First-principles data

Within r²SCAN shifted to the HSE06 gap, RbAlH2 [Pnma, No. 62] is found to have a refractive index for 589 nm light polarised parallel to the a-axis of 2.02, a refractive index for 589 nm light polarised parallel to the b-axis of 4.07 and a n (E ∥ c, λ = 589 nm) of 2.02.

Within r²SCAN, ThNiAl4Si2 [P4/mmm] is found to have a density of states at the Fermi level with spin-orbit coupling of 0.44 per eV per atom.

Ac2CoSnO6 [C2/m, No. 12] was studied in r²SCAN+U, where its Co-projected spin moment magnitude from a calculation with spin-orbit coupling equals 2.61 μB.

CsGdFeO3 [P21/m] was studied in r²SCAN+U, where its 3d-projected electron count per Fe site in the occupied bands equals 6.2, its centroid of the occupied Fe 3d PDOS (E_VBM = 0) equals -4.05 eV, its 2p-projected electron count per O site in the occupied bands equals 5.1 and its centroid of the occupied O 2p PDOS (E_VBM = 0) equals -3.26 eV.

Within r²SCAN, Hf4SnC2Te [P-6m2, No. 187] is found to have a 5d-projected electron count per Hf site in the occupied bands of 3.0, a 5s-projected electron count per Sn site in the occupied bands of 1.4, an occupied Sn 5s band center relative to the Fermi level of -7.74 eV, a 5p-projected electron count per Sn site in the occupied bands of 2.8, an occupied Sn 5p band center relative to the Fermi level of -3.11 eV and a 2p-projected electron count per C site in the occupied bands of 3.3.

Within r²SCAN, Ti5Ga2Al [I4/mmm, No. 139] is found to have a DOS at the Fermi level of 1.04 per eV per atom.

Within r²SCAN+U, cobaltic fluoride [I4/mcm, No. 140] is found to have a mean atoms-in-molecules (AIM) basin volume for Co of 7.1 Å^3 and a mean atoms-in-molecules (AIM) basin volume for F of 14.7 Å^3.

Within r²SCAN, ZrPdCuAl [P-6m2, No. 187] (remark: metallic, and in good metals electrons carry most of the heat) is found to have a bulk/shear modulus ratio of 2.40, a longitudinal speed of sound of 5.58 km/s, a shear-wave speed c_s of 2.89 km/s, a Debye velocity of 3.23 km/s, a Debye temperature (Θ_D) of 380 K and a minimum lattice thermal conductivity κ_min of 0.98 W m-1 K-1.

Rh2ZnSi [Fm-3m, No. 225] was studied in r²SCAN, where its mean atoms-in-molecules (AIM) basin volume for Rh equals 15.5 Å^3, its mean atoms-in-molecules (AIM) basin volume for Zn equals 9.5 Å^3 and its mean atoms-in-molecules (AIM) basin volume for Si equals 10.7 Å^3.

Within r²SCAN+rVV10, Zr3Te4S2 [P3m1] is found to have a DOS at the Fermi level of 0.12 per eV per atom.

Within r²SCAN, MnPdCu6 [P-6m2] is found to have a bulk modulus B of 153 GPa.

KMn2Cr3Te8 [C2/m] was studied in r²SCAN+rVV10, where its μ_0M_s equals 0.53 T and its spin polarization at the Fermi level equals 77 %.

CdGaPS [R3m, No. 160] was studied in r²SCAN, where its average net Bader charge per Cd atom equals 0.82 e, its average net Bader charge per Ga atom equals 1.01 e, its average net Bader charge per P atom equals -0.89 e and its average net Bader charge per S atom equals -0.95 e.

Sc2MgRh4Al [P4/mmm] was studied in r²SCAN, where its reflectivity (450 nm) equals 41 %, its reflectivity (550 nm) equals 43 %, its reflectivity (633 nm) equals 61 % and its reflectivity (650 nm) equals 62 %.

Within r²SCAN, LaO2 [P-1, No. 2] is found to have a formation energy from the elements of -3.07 eV/atom.

Within r²SCAN+rVV10 shifted to the HSE06 gap, C4H6O2S2 [P-1, No. 2] is found to have a n(589 nm) at 31° from c of 1.74, an index of refraction at 589 nm along a principal axis tilted 31° from a of 1.81 and an index of refraction at 589 nm along a principal axis tilted 47° from b of 1.96.

Within r²SCAN, ThCu2Si2 [I4/mmm, No. 139] is found to have a DOS at the Fermi level of 0.27 per eV per atom.

La4RuSn2 [C2/m, No. 12] was studied in r²SCAN, where its mean atomic volume equals 30.9 Å³/atom.

Within r²SCAN+rVV10, C11H17Br2InN4OS [P-1, No. 2] is found to have a main component V_zz of the EFG tensor at In of 13.8 ×10²¹ V/m², an EFG asymmetry parameter η at the In site of 0.19, a magnitude of the In quadrupole coupling constant of 257 MHz, a frequency of the uppermost In NQR line of 42.7 MHz, a main component V_zz of the EFG tensor at O of -17.5 ×10²¹ V/m² and an EFG asymmetry parameter η at the O site of 0.76.

Within r²SCAN, CuAl(SO4)2 [C2/m, No. 12] is found to have a formation energy relative to the convex hull of 44 meV atom⁻¹, an energy of cohesion of 4.70 eV/atom and a mass density of 3.13 g/cm3.

Within r²SCAN, TaFe4Sn [F-43m, No. 216] is found to have a main component V_zz of the EFG tensor at Ta of 0.00 ×10²¹ V/m², a main component V_zz of the EFG tensor at Fe of -10.5 ×10²¹ V/m², an EFG asymmetry parameter η at the Fe site of 0.00 and a main component V_zz of the EFG tensor at Sn of 0.00 ×10²¹ V/m².

Within r²SCAN, Sc3Pd2CuIn3 [P-62m, No. 189] is found to have a 3d-projected electron count per Sc site in the occupied bands of 1.8, an occupied Sc 3d band center relative to the Fermi level of -1.92 eV, a 4d-projected electron count per Pd site in the occupied bands of 9.3, an occupied Pd 4d band center relative to the Fermi level of -3.44 eV, a 3d-projected electron count per Cu site in the occupied bands of 9.7 and an occupied Cu 3d band center relative to the Fermi level of -3.44 eV.

La2Mn2Si2N [C2/m, No. 12] was studied in r²SCAN, where its average net Bader charge per La atom equals 1.52 e, its average net Bader charge per Mn atom equals 0.56 e, its average net Bader charge per Si atom equals -1.24 e and its average net Bader charge per N atom equals -1.68 e.

Within r²SCAN+U, Ba2MnGe2O7 [P-42_1m, No. 113] is found to have an average electron effective mass of 0.44 m_0.

Within HSE06, magnesium pyrovanadate [P-1, No. 2] is found to have a computed band gap of 4.32 eV.

LaAu2AlGe [P4/nmm, No. 129] was studied in r²SCAN, where its main component V_zz of the EFG tensor at La equals 4.63 ×10²¹ V/m², its EFG asymmetry parameter η at the La site equals 0.00, its magnitude of the La quadrupole coupling constant equals 23.1 MHz, its frequency of the uppermost La NQR line equals 4.94 MHz, its main component V_zz of the EFG tensor at Al equals -0.89 ×10²¹ V/m² and its EFG asymmetry parameter η at the Al site equals 0.00.

Within r²SCAN, La6IrPd5 [Immm, No. 71] is found to have a σ_abs/V for a small spherical nanoparticle in water at λ = 400–700 nm of 17 μm²/μm³ and a σ_abs/V for a small spherical nanoparticle in water at λ = 700–1350 nm of 8.3 μm²/μm³.

Within r²SCAN, MgIr3B4 [Cmcm, No. 63] is found to have a 5d-projected electron count per Ir site in the occupied bands of 7.8, an occupied Ir 5d band center relative to the Fermi level of -4.62 eV, a 2p-projected electron count per B site in the occupied bands of 2.5 and an occupied B 2p band center relative to the Fermi level of -5.66 eV.

Cs2Mg3F8 [C2/m, No. 12] was studied in r²SCAN, where its main component V_zz of the EFG tensor at Cs equals -18.6 ×10²¹ V/m², its EFG asymmetry parameter η at the Cs site equals 0.29, its magnitude of the Cs quadrupole coupling constant equals 1.54 MHz and its frequency of the uppermost Cs NQR line equals 0.327 MHz.

CdTl2SnPo4 [I-42m, No. 121] was studied in r²SCAN+rVV10, where its formation energy relative to the convex hull equals 0.0 meV atom⁻¹, its energy of cohesion equals 2.66 eV/atom, its mass density equals 8.93 g/cm3 and its spin-orbit-corrected formation energy per atom equals -0.176 eV/atom.

Within r²SCAN, La4PtAg3 [P4/mmm] is found to have a mean atoms-in-molecules (AIM) basin volume for La of 23.8 Å^3, a mean atoms-in-molecules (AIM) basin volume for Pt of 29.7 Å^3 and a mean atoms-in-molecules (AIM) basin volume for Ag of 30.0 Å^3.

Within r²SCAN, Mg6Pd2Au [P4_2/mnm, No. 136] is found to have a maximum ρλ over the transport axes of 17.1 ×10⁻¹⁶ Ω m².